Calculated properties

We ran r²SCAN on an extra B atom in amorphous W36Si14N50 (relaxed from the largest voids, mean over sites) (remark: this method missed its lab check; a learned potential made the glass; the glass settled further at some sites; single hops understate the barrier to diffusion) and found that its lowest barrier for a single hop is 1.36 eV and its saddle-point energy of the lowest-barrier hop relative to bulk B is 1.06 eV. When interstitial Nb in amorphous TiSi (relaxed from the largest voids, mean over sites) is calculated with r²SCAN (remark: this method missed its lab check; a learned potential made the glass; single hops understate the barrier to diffusion), the lowest barrier for a single hop is 1.38 eV and the saddle-point energy of the lowest-barrier hop relative to bulk Nb is 1.30 eV. When interstitial Sb in amorphous Cu50Ta50 (relaxed from the largest voids, mean over sites) is calculated with RPBE on r²SCAN geometries (remark: the same calculation in r2SCAN missed its lab check; a learned potential made the glass; single hops understate the barrier to diffusion), the lowest barrier for a single hop is 1.02 eV. We ran RPBE on r²SCAN geometries on an extra Ti atom in amorphous Pd80Si20 (relaxed from the largest voids, mean over sites) (remark: the same calculation in r2SCAN missed its lab check; a learned potential made the glass; other atoms move most in some hops; single hops understate the barrier to diffusion) and found that its lowest barrier for a single hop is 0.69 eV. When interstitial Zn in amorphous TiB2 (relaxed from the largest voids, mean over sites) is calculated with RPBE on r²SCAN geometries (remark: the same calculation in r2SCAN missed its lab check; a learned potential made the glass; the glass settled further at some sites; single hops understate the barrier to diffusion), the lowest barrier for a single hop is 1.80 eV. We ran RPBE on r²SCAN geometries on an extra Hf atom in amorphous Ta50N32O18 (relaxed from the largest voids, mean over sites) (remark: the same calculation in r2SCAN missed its lab check; a learned potential made the glass; some hops don't start from their lowest state; single hops understate the barrier to diffusion) and found that its lowest barrier for a single hop is 1.10 eV and its saddle-point energy of the lowest-barrier hop relative to bulk Hf is 0.42 eV. We ran r²SCAN on interstitial Pd in amorphous Pd80Si20 (relaxed from the largest voids, mean over sites) (remark: this method missed its lab check; a learned potential made the glass; some hops end in hardly any well; single hops understate the barrier to diffusion) and found that its lowest barrier for a single hop is 0.92 eV. When interstitial P in amorphous Ni50Ta50 (relaxed from the largest voids, mean over sites) is calculated with r²SCAN (remark: this method missed its lab check; a learned potential made the glass; single hops understate the barrier to diffusion), the lowest barrier for a single hop is 1.23 eV.